First-principles data

| compound | space group | system | method | remark | result |
|---|---|---|---|---|---|
| α-quartz SiO2 | P3221 | Ga on Si's site, charge 0, spin 1/2, about C1 symmetry, nucleus: Si with 4 O at 1.59 to 1.69 Å, 1.69 Å from the atom with the most spin | PBEsol on HSE06 geometries | HSE06, which gave the structure, may spread the hole too far; the isotropic part lacks core polarization | ²⁹Si isotropic hyperfine coupling constant 24.5 MHz; ²⁹Si anisotropic hyperfine parameter b (with A∥ = a + 2b) -0.57 MHz |
| HF-induced Si-Si cleavage of the SiGe model cluster SiH2(OH)-Si(GeH3)3 in water | - | 3 additional explicit water molecules, 1 M etchant, associative mechanism | LC-ωPBE-D3(BJ)/SMD//B3LYP-D4 | this method missed its lab check | free energy of the pre-reaction complex with respect to the isolated reactants at 25 °C 20.3 kJ/mol; free energy of TS1 with respect to the isolated reactants at 25 °C (Si–F formation with 2 H transfers) 55.9 kJ/mol; Gibbs free energy at 25 °C of adduct intermediate Int1 referenced to the infinitely separated reactants 53.3 kJ/mol; free energy of the Si–Si cleavage transition state TS2 at 25 °C relative to the reactants at infinite separation 85.9 kJ/mol; ΔG of the second intermediate vs. separated reactants (bond broken, new group bound to the center, 25 °C) 78.4 kJ/mol; G_rel of the 3rd TS (2 H transfers, T = 25 °C, separated reactants as reference) 73.2 kJ/mol |
| HCN adsorbed on the Rh(111) surface precovered with 2.0 × 10^14 CN/cm² | - | slab cell with a surface area of 1.01 nm² | rev-vdW-DF2 | this method missed its lab check on clean surfaces | adsorbate binding energy (negative = attractive) -1.47 eV; shift in adsorption energy vs. the clean surface (positive if weaker) 0.07 eV |
| monoclinic HfO2 | P21/c | interstitial Ru, in its lowest form at each charge | r²SCAN | the spin is unsure; not checked against measurements | (2+/+) charge transition level above the VBM 1.99 eV; shift per unit pressure of the (+2/+1) defect level measured from the valence band edge, E_T − E_V 0 meV/GPa; pressure coefficient of the energy separation from the (+2/+1) level up to the CBM 6 meV/GPa |
| amorphous InGaZnO4 (cooled at 3 K/ps) | - | Zn atom (bonded to 4 O; 3.88 Å from the defect) at an O vacancy holding one H (charge +1; as H on metal; the missing O was bonded to 1 Ga and 3 Zn; nearest metals Ga at 1.8 Å, Zn at 1.9 Å, Zn at 2.9 Å, Zn at 3.1 Å and Ga at 3.3 Å) | r²SCAN | not checked against measurements; a learned potential made the glass; includes a lasting rearrangement of the glass; without the cell's charged background, about 0.2 eV higher per unit of positive charge; with the core hole its sign may differ | Zn 1s BE shift (initial state only) vs. mean Zn BE of the defect-free film -0.12 eV; Zn 1s binding energy shift without final-state effects, relative to the same atom in the absence of the defect -0.14 eV |
| β-Si3N4(0001) with 6.0 NH2 and 6.0 NH per nm² | - | etch step (*N)2(*NH)Si(OH) + HF(g) + H2O(g) → (*N)2(*NH)SiF + H2O(g) + H2O(g) (HF replacing OH, with H2O as the proton's relay), 1.50 nm² cell | RPBE//r2SCAN+rVV10 | r2SCAN+rVV10 missed its lab check on barriers; a higher saddle may lie on the way | energy barrier from the adsorbed reactants to the transition state 2.01 eV; transition-state energy minus the sum of the isolated reactant energies 1.29 eV; backward activation energy E_a,b (adsorbed products as reference) 1.90 eV |
| amorphous Si2N2O | - | one Ne atom, at one cell's lowest site, centred 3.19 Å from the nearest atom of the undisturbed glass, closest contact Ne to O 3.19 Å | r2SCAN on r2SCAN+rVV10 geometries | not checked against measurements; a learned potential made the glass | solution energy (relative to the free gas, negative if bound) -0.08 eV |
| bare cubic TaN(100), distorted | - | C atom (bonded to 3 H and Al, and to Ta of the surface; one of 2 alike) of intact adsorbed AlMe3, coverage 0.65 per nm² | PBEsol ΔSCF on r2SCAN+rVV10 geometries | not checked against measurements; the thin slab distorts; the surface is metastable, as it has a lower form; the slab is probably too thin, so it may be 0.4 eV off | C 1s CLS (reference: C bonded to 3 H and Al in TMAl gas, WF of the adsorbate-free surface added) -1.41 eV |